Simulation summary

compound	space group	case	method	remark	result
cubic ordered Mg0.125Zn0.875Se	#216	hafnium dopant on a magnesium site (HfMg), an ordered alloy	r2SCAN	-	Bader charge of the Hf atom in charge state +2 2.06 e
SiClF2(a) → SiClF(a) + F(a) on Ti5Si3(0001)-Si/Ti	-	-	harmonic transition-state theory on optB88-vdW//rev-vdW-DF2	the same calculation in rev-vdW-DF2 missed its lab check on barriers; the program warned about an electronic state; no saddle was found on the path	log10 of the forward rate constant in s⁻¹ at 200 °C 8.6; log10 of the forward rate constant in s⁻¹ at 300 °C 9.6; log10 of the forward rate constant in s⁻¹ at 400 °C 10.3; lg(k_rev/s⁻¹) at 300 °C, site-normalised, unit coverages 0.8
clean (-111) facet of m-HfO2	-	etch step *OH + *OH → *O + H2O(g) (H2O forming from OH and a neighbouring OH; once the site has reacted with 2 HF), 1.31 nm² cell	RPBE//r2SCAN+rVV10	not checked against measurements; the initial surface may have a lower form; the reference surface relaxed to a lower form	reaction energy with the products still adsorbed 1.00 eV
Si(100)-(2×1), with one H on each dimer atom	-	band of the rock of CH3 bonded to C (mixed with the rock of CH2 bonded to two C; rock of CH2 bonded to C and Si; one mode per cell) at the reacting site after the step Si-H* + Si(nPr)Cl3 → Si-Si(nPr)Cl2* + HCl, 1.2 nm² cell	rev-vdW-DF2	the product may have lower forms	harmonic vibrational wavenumber ν̃ 781 cm-1
wurtzite GaN	P63mc	Os on Ga's site, charge +3, spin 1, about C3v symmetry, nucleus: Ga with 4 N at 1.94 to 1.96 Å, 4.55 Å from the atom with the most spin, mean of 3 alike	r2SCAN on HSE06 geometries	the isotropic part lacks core polarization; in a test radical the isotropic part was over 25% off the all-electron value	Fermi contact term for ⁶⁹Ga -1.44 MHz; axial hyperfine coupling constant b of ⁶⁹Ga (with A∥ = a + 2b) -0.16 MHz
formation of solid tungsten from WCl5(g) and 5/6 (CH3)3CNH2(g) with evolution of 5/6 CH3CCH(g), 5/6 HCN(g) and 5 HCl(g)	-	-	ωB97M(2) with measured sublimation enthalpies	the same calculation in ωB97M-V missed its lab check	ΔH(298 K) of reaction 4.17 eV
zircon-type ZrSiO4	-	interstitial hafnium diffusion, path: the lowest for long-range travel along one line, charge +4	r2SCAN	a rival form or path lies close; not checked against measurements	activation energy for migration under hydrostatic strain, volume change -1.5% 1.098 eV; activation energy for migration under hydrostatic strain, volume change +1.5% 0.988 eV; migration energy at -2% biaxial strain in the (001) plane 1.644 eV; migration energy at -1% strain under uniaxial stress along [100], most favorable orientation 1.236 eV; migration energy at +1% strain under uniaxial stress along [100], most favorable orientation 0.933 eV
aluminum nitride	-	zirconium-zinc pair (ZrAl–ZnAl), charge -1, spin 1/2, about Cs symmetry, nucleus: Al with 4 N at 1.84 to 1.90 Å, 3.26 Å from the atom with the most spin, mean of 2 alike	HSE06	-	site spin magnetisation (Voronoi-cell integration) 0.007 electrons; l = 0 projected spin population in the atom's PAW sphere 0.002 electrons; Np↑ − Np↓ in the atom's PAW sphere 0.002 electrons; d-projected spin magnetization within the atom's PAW sphere 0.001 electrons
amorphous 3:1:1 indium-gallium-zinc oxide	-	O atom (bonded to 3 In and 1 Zn; 2.91 Å from the defect) at an O vacancy holding one H (charge -1; as H on metal; the missing O was bonded to 2 In and 2 Zn; nearest metals Zn at 1.9 Å, In at 2.2 Å, In at 2.3 Å, Zn at 2.3 Å and Zn at 3.0 Å)	HSE06 on r2SCAN geometries	such values missed their lab check; a learned potential made the glass; it may ionize in a larger cell; metals trap two of the electrons, and in HSE06 such forms are almost never as stable as charge +1	C_Q (e²qQ/h) of ¹⁷O 2.57 MHz
quartz (silicon dioxide)	#154	interstitial boron atom (B_i), net spin 0 μB at charge -1 and 1 μB at charge -2, in a metastable form at charge -2	r2SCAN	such values missed their lab check	structural relaxation energy of the q = -1 state from the atomic positions of the q = -2 state 1.27 eV; Huang–Rhys factor on the q = -1 potential energy surface, starting from the q = -2 structure 42; accepting-mode phonon energy ħΩ for charge state -1, along the -1/-2 configuration coordinate 24 meV; accepting-mode phonon energy ħΩ for charge state -2, along the -1/-2 configuration coordinate 30 meV; spectral width of the emission at T = 0 K (h⁺ capture, initial q = -2) 0.59 eV
clean Cu(111)	-	surface Cu atom (bonded to 9 Cu, and to Co of the adsorbate; level with the adsorbate-free surface's top heavy atom; one of 2 alike) beside the adsorbed product of the step CoCp(CO)2 → Co(C5H5)(CO)* + CO*, coverage 1.14 per nm²	r2SCAN+rVV10	not fully relaxed in its magnetic state; the product may have lower forms	lower end of the Cu–Cu bond-length range 2.50 Å; largest bond length d(Cu–Cu) 2.54 Å; bond length between surface Cu and adsorbate Co 2.48 Å
TS for the homogeneous vapor-phase exchange of ligands that converts ReF6 and AlH3 into ReHF5 and AlH2F	-	doublet path, step 2 of 2	ωB97X-D3(BJ)	-	unsigned imaginary frequency νi 131 cm-1; Hirshfeld charge of the first reactant fragment -0.24 e; integrated spin density on the atoms of reactant 1 1.01